S at the Σ5 (210)[001] symmetric tilt grain boundary in fcc Ir, 1.21 solute atoms per nm² by RPBE (remark: the same calculation in r2SCAN missed its lab check) → min. E_seg, E(most stable segregation site) − E(most stable site in bulk Ir) -1.79 eV